Q: What does r²SCAN+D3(BJ) give for a neutral Ta-on-Mo antisite defect (Ta_Mo) in VMo2TaS8 [P-6m2] (supercell size: 36 atoms)?
A: The DOS within ~0.4 eV of E_F is 0.283 states/eV per atom, the spin polarization near the Fermi level is -16.32 %, the total magnetization of the cell is 5.16 μ_B and the largest atomic spin magnetic moment is 1.093 μ_B.

Task: estimate the rMGGAC result for Ru substituting for Pt in PtTe [R-3m] (1 in 14).
Answer: DOS within ~0.4 eV of E_F 0.471 states/eV per atom

Q: What does MS-PBEl give for a neutral Co-on-Nb antisite defect (Co_Nb) (next to 12 Co, 3 Nb and 1 Ta) in TaNb3Co8 [P3m1] (supercell size: 36 atoms)?
A: The DOS within ~0.4 eV of E_F is 1.190 states/eV per atom, the spin polarization near the Fermi level is -8.94 %, the total magnetization of the cell is 33.38 μ_B and the largest atomic spin magnetic moment is 1.632 μ_B.

Task: estimate the PBEsol result for Pd substituting for Au (next to 6 Al) in Sr2Au5Al5 [Pmmm] (1 in 10).
Answer: DOS within ~0.4 eV of E_F 0.399 states/eV per atom

Task: estimate the LDA result for a neutral N interstitial defect (N_i) in Pd9Au2Zn [P4/mmm] (supercell size: 24 atoms) (remark: doubtful).
Answer: DOS within ~0.4 eV of E_F 0.900 states/eV per atom

Task: estimate the rVV10 result for Ta2Mo2Se5Te3 [P3m1].
Answer: DOS within ~0.4 eV of E_F 0.436 states/eV per atom and largest atomic spin magnetic moment 0.000 μ_B

Task: estimate the r2SCAN result for Ta2NbSi2 [P4/mbm].
Answer: DOS within ~0.4 eV of E_F 0.514 states/eV per atom

Q: What does LAK give for a Ga-for-B substitution (Ga_B) (site 1 of 3) in NbW2MoB4 [Amm2] (1 in every 12 substituted)?
A: The DOS within ~0.4 eV of E_F is 0.368 states/eV per atom.

Task: estimate the rev-vdW-DF2 result for an Au-for-Ge substitution (Au_Ge) in orthorhombic Cu2GeSe3 [Imm2] (1 in every 5 substituted).
Answer: DOS within ~0.4 eV of E_F 0.327 states/eV per atom

Task: estimate the HSE06 result for Fe substituting for Co in YCo2Si2 [I4/mmm] (25% Fe).
Answer: DOS within ~0.4 eV of E_F 0.261 states/eV per atom

Q: What does PBEsol give for a neutral Ir-on-Ta antisite defect (Ir_Ta) (12-fold site) in Ta7Ir [Pm-3] (supercell size: 32 atoms)?
A: The DOS within ~0.4 eV of E_F is 0.757 states/eV per atom.

Task: estimate the r²SCAN+D3(BJ) result for a Se-for-Cl substitution (Se_Cl) in Rb2WF4Cl2 [C2/m] (1 in every 8 substituted).
Answer: DOS within ~0.4 eV of E_F 0.668 states/eV per atom

Task: estimate the HSE06 result for a Ga-for-Zn substitution (Ga_Zn) in Zr4ZnInC2 [P-6m2] (1 in every 4 substituted).
Answer: DOS within ~0.4 eV of E_F 0.402 states/eV per atom

Q: What does r2SCAN give for a Ga-for-In substitution (Ga_In) in AgInSn [F-43m] (1 in every 8 substituted) (remark: doubtful)?
A: The DOS within ~0.4 eV of E_F is 0.322 states/eV per atom.

Q: What does r2SCAN give for HfZr2B6 [P6/mmm]?
A: The DOS within ~0.4 eV of E_F is 0.093 states/eV per atom.

Task: estimate the PBEsol+SOC result for a Mg-for-Mn substitution (Mg_Mn) in AlB2-type MnB2 (1 in every 8 substituted).
Answer: DOS within ~0.4 eV of E_F 0.297 states/eV per atom, total magnetization of the cell 3.746 μ_B, largest atomic spin magnetic moment 2.658 μ_B and largest single-atom μ_orb (magnitude) 0.008 μ_B

Task: estimate the PBEsol result for a Ga-for-Al substitution (Ga_Al) (2-fold site) in RhAl3 [P42/mnm] (1 in every 24 substituted).
Answer: DOS within ~0.4 eV of E_F 0.230 states/eV per atom

Task: estimate the HISS result for neutral interstitial Mg (Mg_i) in BaMg6Zn4 [P-6m2] (supercell size: 33 atoms).
Answer: DOS within ~0.4 eV of E_F 0.308 states/eV per atom

Q: What does GAM give for Cu substituting for Ni (next to 8 Fe and 4 Ni) in Fe3PtNi3 [I4mm] (1 in 15)?
A: The DOS within ~0.4 eV of E_F is 0.996 states/eV per atom, the spin polarization near the Fermi level is -66.23 %, the total magnetization of the cell is 53.62 μ_B and the largest atomic spin magnetic moment is 2.926 μ_B.

Q: What does r²SCAN+SOC give for Sc3Zn8Al [R3m]?
A: The DOS within ~0.4 eV of E_F is 0.598 states/eV per atom.

Task: estimate the LDA result for Ba2CuSn3 [Fmmm].
Answer: DOS within ~0.4 eV of E_F 0.423 states/eV per atom

Q: What does optB88-vdW give for a neutral N interstitial defect (N_i) in SrMg6Al2 [P4/mmm] (supercell size: 72 atoms)?
A: The DOS within ~0.4 eV of E_F is 0.453 states/eV per atom.

Task: estimate the r2SCAN result for a neutral Nb-site vacancy (V_Nb) (site 4 of 4) in TiNb4TaC6 [P1] (supercell size: 36 atoms).
Answer: DOS within ~0.4 eV of E_F 0.288 states/eV per atom

Q: What does HSE12 give for Ru4NiGe5 [C2/m]?
A: The DOS within ~0.4 eV of E_F is 0.383 states/eV per atom.

Q: What does PBEsol give for Ni substituting for Co (site 2 of 2) in Fe3Co4 [R-3m] (1 in 16)?
A: The DOS within ~0.4 eV of E_F is 0.894 states/eV per atom, the spin polarization near the Fermi level is -56.91 %, the total magnetization of the cell is 58.13 μ_B and the largest atomic spin magnetic moment is 2.731 μ_B.

Task: estimate the HSE06 result for a P-for-O substitution (P_O) (site 2 of 3) in Ru2O5 [C2/c] (1 in every 20 substituted).
Answer: DOS within ~0.4 eV of E_F 0.381 states/eV per atom

Q: What does HSE06 give for a Co-for-Pd substitution (Co_Pd) (next to 7 Ge and 1 Pd) in Pd3Ge4 [R-3m] (1 in every 12 substituted)?
A: The DOS within ~0.4 eV of E_F is 0.297 states/eV per atom.

Q: What does PBEsol give for a Co-for-Pt substitution (Co_Pt) in MgPtIn4 [I4/mcm] (1 in every 4 substituted)?
A: The DOS within ~0.4 eV of E_F is 0.457 states/eV per atom.

Task: estimate the PBEsol result for a neutral Al-site vacancy (V_Al) (next to 3 Ag and 9 Al) in Ag2Al3 [R-3m] (supercell size: 35 atoms).
Answer: DOS within ~0.4 eV of E_F 0.349 states/eV per atom

Task: estimate the r2SCAN result for Rh9Co2Zn [P4/mmm].
Answer: DOS within ~0.4 eV of E_F 1.028 states/eV per atom, spin polarization near the Fermi level -24.40 % and largest atomic spin magnetic moment 2.251 μ_B

Task: estimate the r²SCAN+D4+SOC result for In6Se3S5 [R3m].
Answer: DOS within ~0.4 eV of E_F 0.323 states/eV per atom

Q: What does BEEF-vdW give for a Mg-for-Ir substitution (Mg_Ir) (13-fold site) in Ir3Si [I4/mcm] (1 in every 24 substituted)?
A: The DOS within ~0.4 eV of E_F is 0.619 states/eV per atom.